Simulation summary

When undoped Si (diamond structure, Fd-3m) is measured, the band gap is 1.1 eV (0 K).
Q: What does GFN1-xTB (tight binding) give for substitutional Ga (GaSi) (site 2 of 4) in Si [C2/m] (6.25% Ga)?
A: The calculated width of the largest electronic gap close to EF is 0.287 eV and the calculated HOMO-LUMO gap is 0.000 eV.

Q: What does DFT-HSE06 give for a neutral Zn vacancy in InScZnO4 [R3m] (28-atom cell) (remark: doubtful)?
A: The calculated width of the largest electronic gap close to EF is 1.714 eV and the cell spin magnetic moment is 2 Bohr magnetons.